Computed values

Formula & Symmetry & Case & Theory & Remark & Formation energy from the elements [eV atom⁻¹] \\
\hline
tetragonal Tl2Fe3Ti & P4/mmm, tetragonal & - & r2SCAN & doubtful & 0.32 \\
monoclinic Lu3Y2LaO9 & Cm, monoclinic & - & MACE-MPA-0 (machine-learned potential) & - & -3.68 \\
tetragonal Ru2BaSb2 & I4/mmm, tetragonal & - & HSE06 & doubtful: it includes the strain energy of another functional's geometry & -0.59 \\
VAu6Ni & P4/mmm & - & r2SCAN & - & 0.05 \\
Li6PO5F & F-43m & - & r2SCAN & - & -2.48 \\
hexagonal AlPtZr & P-62m, hexagonal & - & HSE06 & - & -1.22 \\
monoclinic As2STe2 & P2/m, monoclinic & - & LDA & - & -0.09 \\
HgInGa4S8 & P-42m & - & LDA & doubtful: it includes the strain energy of another functional's geometry & -0.61 \\
rhombohedral Mo2PtTe3Se3 & R3, rhombohedral & - & TM & doubtful: it includes the strain energy of another functional's geometry & -0.16 \\
tetragonal Cu2RhFe5 & I4/mmm, tetragonal & - & r2SCAN & doubtful: it includes the strain energy of another functional's geometry & 0.06 \\
orthorhombic AlNi2Pt3 & Cmmm, orthorhombic & - & PBEsol & - & -0.45 \\
cubic ZnPd2Ag & Fm-3m, cubic & starting from the Fm-3m structure & HSE06 & - & -0.44 \\
monoclinic NiPd3Ge4 & Pm, monoclinic & - & PBEsol & - & -0.46 \\
trigonal Ga3SbAs4 & P3m1, trigonal & - & PBEsol & - & -0.08 \\
tetragonal CuCaAs & P4/nmm, tetragonal & - & SCAN & doubtful: it includes the strain energy of another functional's geometry & -0.82 \\
orthorhombic WSO6 & Cmmm, orthorhombic & - & PBEsol & - & -1.31 \\
tetragonal Pt2CoMo & P4/mmm, tetragonal & - & r2SCAN & doubtful: it includes the strain energy of another functional's geometry & -0.08 \\
MnFe3Ge4 & R3 & - & r2SCAN & doubtful: it includes the strain energy of another functional's geometry & 0.08 \\
trigonal Y3Sb2Te & P-3m1, trigonal & - & PBEsol & - & -1.31 \\
tetragonal ZrCa2O4 & I4/mmm, tetragonal & - & MS1 & - & -3.20 \\
tetragonal ZnInAgGeTe4 & I-4, tetragonal & - & PET-OMAD-S (machine-learned potential) & - & -0.13 \\
NbRuMo4 & Cmmm & - & SevenNet-0 (machine-learned potential) & - & -0.11 \\
tetragonal InNaCs2ClF5 & I4mm, tetragonal & - & r2SCAN & - & -2.80 \\
CuPtPd4Au2 & I4/mmm & - & HSE06 & - & -0.12 \\
monoclinic Mo9Ta2 & C2/m, monoclinic & - & r2SCAN & - & -0.10 \\
tetragonal Ga2NiCoZr8 & P422, tetragonal & - & PBEsol & - & -0.39 \\
tetragonal SnCdPb2S4 & P4mm, tetragonal & - & BEEF-vdW & - & -0.56 \\
rhombohedral WTa2HfC3 & R3m, rhombohedral & - & r2SCAN & - & -0.62 \\
orthorhombic Co2NiGe2 & Pmma, orthorhombic & - & r2SCAN & doubtful: it includes the strain energy of another functional's geometry & -0.14 \\
orthorhombic RhCo3Y2B4C2 & C222, orthorhombic & - & PBEsol & - & -0.52 \\
monoclinic SnIrSe4 & P2/m, monoclinic & - & r²SCAN+D3(BJ) & - & -0.42 \\
orthorhombic GaPt2YCa & Imm2, orthorhombic & - & PBEsol & - & -1.01 \\